According to r2SCAN with HSE06 band edges, the HfC–β-Ga2O3(010) interface (remark: this method failed its lab check) has an electron barrier of 0.08 eV and a hole barrier of 4.11 eV.

At the r2SCAN with HSE06 band edges level, the LaH2–ZnO(0001) interface (remark: this method failed its lab check) shows an electron barrier of -0.60 eV and a hole barrier of 3.10 eV.

At the r2SCAN with HSE06 band edges level, the TaN–AlP(001) interface (remark: this method failed a lab check: a barrier's change between two contacts on one III–V crystal; this method failed a lab check: a barrier's change between two nitrides or other such compounds on Si or Ge) shows an electron barrier of 1.06 eV and a hole barrier of 1.20 eV.

At the HSE level, P in place of Si at the interface of IrSi(001) on Si(111) (1.3×10¹⁴ per cm²) (remark: an idealized interface; the same calculation in r2SCAN failed its lab check) shows an electron barrier of 0.26 eV and a hole barrier of 0.89 eV.

According to r2SCAN+rVV10 with HSE06 band edges, cubic TiW(100) [bcc (100)] on top of orthorhombic Ca2Sn(100) (remark: this method failed a lab check: a barrier's change between two metals on one substrate) has an electron barrier of 0.02 eV and a hole barrier of 0.36 eV.

According to r2SCAN+rVV10 with HSE06 band edges, Heusler Co2FeGa(110) on top of cubic BP(110) (remark: this method failed a lab check: a barrier's change between two metals on one substrate) has an electron barrier of 1.23 eV and a hole barrier of 0.72 eV.

At the r2SCAN+rVV10 with HSE06 band edges level, orthorhombic Pd7Se4(010) on top of TiO2(101) [I41/amd] (remark: this method failed a lab check: a barrier's change between two metals on one substrate) shows an electron barrier of 0.24 eV and a hole barrier of 3.35 eV.

According to r2SCAN with HSE06 band edges, the Sc2Pt–3C-SiC(110) interface (remark: this method failed its lab check) has an electron barrier of 0.49 eV and a hole barrier of 1.73 eV.

According to r2SCAN with HSE06 band edges, the TiSi–Si(110) interface, with segregated Bi (remark: this method failed its lab check) has an electron barrier of 0.37 eV and a hole barrier of 0.75 eV.

According to r2SCAN with hybrid band edges, amorphous La0.6Al0.4O1.5 on a GaAs substrate (remark: a learned potential made the glass; this method failed its lab check) has an electron barrier of 2.016 eV and a hole barrier of 2.72 eV.

At the r2SCAN with HSE06 band edges level, the Zr2Rh–AlN(000-1) interface (remark: this method failed its lab check) shows an electron barrier of 1.70 eV and a hole barrier of 3.91 eV.

According to r2SCAN with HSE06 band edges, the NiAl–c-BN(001) interface (remark: this method failed its lab check) has an electron barrier of 2.72 eV and a hole barrier of 3.06 eV.